Calculated properties

HSE06 predicts that rhombohedral Ni2 O6 Sn1 Zr1 [R3] (spins alternating (0001) planes) has a calculated band gap of 4.67 eV. PBEsol predicts that a 2D slab of Se2 Sn1 Zn1 has a calculated smallest valence-to-conduction band gap at the same k-point of 1.315 eV.